| crystal | space group | system | functional | remark | result |
|---|---|---|---|---|---|
| hexagonal diamond Si(10-10) slab | No. 194 | slab thickness 10.0 Å, H-passivated | PBE | - | electron affinity 3.61 eV |
| cubic SrTiO3 | Pm-3m | neutral Sr vacancy, 40-atom cell, from the pure elements | RPBE | doubtful: it includes the strain energy of another functional's geometry | formation energy 7.78 eV |
| indium gallium arsenide In2GaAs3 | No. 156 | (11-20) face, film thickness 4.2 Å | PBE+D3 | - | electron affinity 3.40 eV |
| magnesium zinc tin oxide MgZnSn2O6 | No. 146 | neutral magnesium antisite on the zinc site, 40 atoms per supercell | PBE | doubtful: the result may have an error that comes from the set-up or the analysis | mean outward shift of the defect site's first shell of neighbours -0.016 Å |